{"formula": "Ga diffusion in bulk fcc Rh", "xc": "DFT-PBEsol", "remark": "the same calculation in r2SCAN missed its lab check", "energy difference between substitutional Ga and the most stable state of Ga there [eV]": 0.00, "substitutional gallium–rhodium vacancy pair energy relative to the most stable gallium state there [eV]": 1.93}
{"formula": "transgranular (lattice) diffusion of Ga in fcc Cu", "xc": "DFT-PBEsol", "remark": "the same calculation in r2SCAN missed its lab check", "energy difference between substitutional Ga and the most stable state of Ga there [eV]": 0.00, "substitutional gallium–copper vacancy pair energy relative to the most stable gallium state there [eV]": 1.13}